Computed values

Ga2NAs (space group No. 160), (11-20)-oriented surface, t_film = 5.4 Å by DFT-PBEsol -> ionization energy 4.95 eV
InGaSe2 (space group P3m1), sheet, 3 layers by DFT-r2SCAN (remark: doubtful) -> ionization energy 5.55 eV
SnGe5S3Se3, sheet by rev-vdW-DF2 (remark: doubtful) -> ionization energy 4.66 eV
BaZn2As2, film with its surfaces parallel to the (101) planes, approximately 12 Å thick, indexed in the unit cell of the ordered structure by DFT-PBE -> ionization energy 4.39 eV